{"compound": "CH2OH adsorbed on Rh(100)", "method": "rev-vdW-DF2", "closest C(ads)–Rh(surf) contact [Å]": 2.06, "closest O(ads)–Rh(surf) contact [Å]": 2.25, "carbon–hydrogen bond length in the adsorbate [Å]": 1.10, "carbon–oxygen bond length in the adsorbate [Å]": 1.45, "oxygen–hydrogen bond length in the adsorbate [Å]": 0.98}